When a Pd-on-S substitution in sulfur(VI) oxide [P21/c] (1 in 8) is calculated with r2SCAN (remark: doubtful: it includes the strain energy of another functional's geometry), the energy of substitution is 6.28 eV.

We ran r²SCAN+D3(BJ)-ATM on a Te-on-S substitution (site 3 of 5) in ordered Mg0.125Zn0.875S0.625Se0.375 [Cm] (1 in 10) and found that its energy of substitution is 1.28 eV.

We ran PET-MAD-S 1.6 (machine-learned potential) on a Zr-on-Ta substitution in NTaW [P4/nmm] (1 in 8) and found that its energy of substitution is -1.30 eV.

When a Ru-on-Co substitution in CoIrLa6 [R-3] (1 in 4) is calculated with PBEsol, the energy of substitution is -0.39 eV.

We ran r2SCAN on Ca substituting for Pd (site 2 of 3) in PdSe [P42/m] (1 in 16) and found that its energy of substitution is -2.70 eV.

We ran LDA on an As-on-Sn substitution (next to 2 Ge and 2 Sn) in ordered Si0.5Ge0.25Sn0.25 [Pmm2] (1 in 8) and found that its energy of substitution is 0.02 eV.

We ran PET-OMat-S (machine-learned potential) on a Hf-on-vanadium substitution in ordered TiVGe0.5Si0.5 [P4mm] (1 in 8) and found that its energy of substitution is 0.81 eV.

We ran LDA on a Sn-on-Sb substitution in KNaRbSb [F-43m] (1 in 8) (remark: doubtful: it includes the strain energy of another functional's geometry) and found that its energy of substitution is 1.70 eV.

When a Pb-on-Ga substitution (10-fold site) in Ga4PdSc [P21/m] (1 in 16) is calculated with PBEsol, the energy of substitution is 0.84 eV.

When Ge substituting for Zn in ilmenite-type ZnSiO3 [R-3] (1 in 8) is calculated with PBEsol, the energy of substitution is 2.14 eV.

We ran PBEsol on an Al-on-Sn substitution (site 3 of 3) in As6Bi2Sn3 [Cm] (1 in 9) and found that its energy of substitution is -0.01 eV.

We ran r2SCAN on a C-on-P substitution (next to 2 Ga and 2 In) in ordered In0.6Ga0.4P0.4As0.6 [Cm] (1 in 6) and found that its energy of substitution is 3.17 eV.

When an As-on-Pb substitution (5-fold site) in ordered Cs0.75Na0.25Pb [P21/m] (1 in 16) is calculated with MACE-MPA-0 (machine-learned potential), the energy of substitution is 0.02 eV.

We ran r2SCAN on a Co-on-Cu substitution in BaCu2O2 [I41/amd] (1 in 12) and found that its energy of substitution is 0.30 eV.

We ran MACE-MPA-0+D3(BJ) (machine-learned potential) on As substituting for P (site 2 of 4) in SrP3 [C2/m] (1 in 24) and found that its energy of substitution is 0.22 eV.

We ran PET-OMat-S (machine-learned potential) on a Co-on-Ir substitution (site 1 of 2) in Al2FeHf2Ir2Mn [P-4m2] (1 in 8) and found that its energy of substitution is 1.18 eV.

When a Bi-on-vanadium substitution (9-fold site) in O7SrV3 [Pmmn] (1 in 12) is calculated with r2SCAN (remark: doubtful: the cell's symmetry or starting geometry may have kept it from a lower structure), the energy of substitution is 5.17 eV.

We ran MS-B86bl on an As-on-S substitution (site 4 of 7) in ordered Hf0.75Zr0.25S1.75Te0.25 [P3m1] (1 in 28) (remark: doubtful: it includes the strain energy of another functional's geometry) and found that its energy of substitution is 2.72 eV.

When Bi substituting for Hf (next to 3 N) in Hf3Zr3CN3 [Cm] (1 in 9) is calculated with r2SCAN, the energy of substitution is 2.32 eV.

When an Ag-on-Zn substitution in Mg5Zn [Pmmm] (1 in 12) is calculated with HSE06, the energy of substitution is -0.35 eV.

When a Pb-on-Ca substitution in orthorhombic calcium difluoride (1 in 8) is calculated with r2SCAN, the energy of substitution is 5.18 eV.

When S substituting for O (next to 6 Sr) in Sr3CaO4 [Pm-3m] (1 in 16) is calculated with SevenNet-0 (machine-learned potential), the energy of substitution is 3.01 eV.

When Bi substituting for Sb in Sc4C2SbP [P-6m2] (1 in 4) is calculated with r²SCAN-L (remark: doubtful: it includes the strain energy of another functional's geometry), the energy of substitution is 0.29 eV.

When a Sb-on-Ge substitution (3-fold site) in Ag2Ca3Ge4 [C2/m] (1 in 12) is calculated with HSE06, the energy of substitution is -0.37 eV.

When a Zr-on-Nb substitution in FeNbNi2 [I4/mmm] (1 in 9) is calculated with PBEsol, the energy of substitution is -0.19 eV.

When a Rh-on-Ti substitution in titanium(IV) oxide-II [Pbcn] (1 in 8) is calculated with SevenNet-l3i5+D3(BJ) (machine-learned potential), the energy of substitution is 7.38 eV.

When Ta substituting for Sc in Sc2MoSi2 [P4/mbm] (1 in 12) is calculated with r2SCAN, the energy of substitution is 0.19 eV.

We ran mBEEF on a Co-on-Ni substitution in CuNiP2Sr [I-4m2] (1 in 5) (remark: doubtful: it includes the strain energy of another functional's geometry) and found that its energy of substitution is 0.52 eV.

When a S-on-Cl substitution (next to 1 Mg and 2 Mn) in a sheet of Cl6Mg2Mn (1 in 18) is calculated with r2SCAN, the energy of substitution is 2.27 eV.

We ran mBEEF on a Cd-on-In substitution in In3Mg2Ni3 [P63/mcm] (1 in 12) (remark: doubtful: it includes the strain energy of another functional's geometry) and found that its energy of substitution is 0.56 eV.

When an Er-on-Pb substitution in lead diselenide [I4/mcm] (1 in 8) is calculated with r2SCAN, the energy of substitution is -3.54 eV.

We ran PBEsol on a Ti-on-Nb substitution in Fe2Nb8PdSb4 [C2] (1 in 16) and found that its energy of substitution is -0.46 eV.